First-principles data

1. amorphous InGaZnO4, O atom (bonded to 2 In, 1 Ga and 1 Zn; 3.09 Å from the defect) at an O vacancy holding one H (charge -1; as H on metal; the missing O was bonded to 1 In, 1 Ga and 1 Zn; nearest metals In at 1.8 Å, Zn at 1.9 Å, Ga at 2.1 Å, In at 2.7 Å and In at 3.5 Å): r2SCAN (remark: such values missed their lab check; a learned potential made the glass; it may ionize in a larger cell; metals trap two of the electrons, and in HSE06 such forms are almost never as stable as charge +1) nuclear quadrupole coupling constant C_Q of ¹⁷O -3.39 MHz, quadrupole asymmetry parameter η 0.29
2. electron-impact ion-pair formation from gas-phase NCl2Br giving NCl2⁺ and Br⁻: CCSD(T)//ωB97X-D3(BJ) (remark: not checked against measurements) minimum energy thermochemically required for the reaction at 0 K 7.78 eV